Computed values

- BaSiTe$_3$ (space group P-1, #2): MS0 volume per atom 39 Å^3/atom
- Cs$_3$RbCu$_2$P$_2$ (space group Pm, #6): HSE06 cell parameter a 6.383 angstrom, cell length b 6.309 angstrom, lattice parameter c 6.945 angstrom
- (110) ScAg$_8$Zn$_2$ surface (space group C2/m, #12), 4.0 Å thin film: PBEsol γ$_{surf}$ 1.3 J m⁻²
- (100) HfGeTe surface (space group P4/nmm, #129), 5.8 Å thin film: HSE06 workfunction 4.4 eV